Simulation summary

[GLLB-SC] chalcopyrite MgSiAs2 (space group I-42d): conduction-band effective mass = 0.36 m_e
[GLLB-SC] In2GaP3 (space group Imm2), uniaxially strained by +1.5% along [100]: conduction-band effective mass = 0.11 m_e
[PBE+D3(BJ)] W2Mo2S7Se (space group P3m1), -2% biaxial strain in the (0001) plane: conduction-band effective mass = 0.54 m_e
[MS2] BiScSeTe2 (space group R3m): conduction-band effective mass = 0.53 m_e